{"compound": "C7H12Li2O11S", "space_group": "P-1", "system": "(001) surface, ending in 2 H over half a plane of H and 2 O, from the bulk band edges", "method": "r2SCAN+rVV10", "ionisation energy [eV]": 4.97}
{"compound": "stannite-type Cu2CdGeTe4", "system": "Cu on the Cd site (CuCd)", "method": "r2SCAN+rVV10 with HSE06 band edges", "(1−/0) defect level above the top of the valence band [eV]": 0.04, "(1−/0) defect level below the bottom of the conduction band [eV]": 0.65}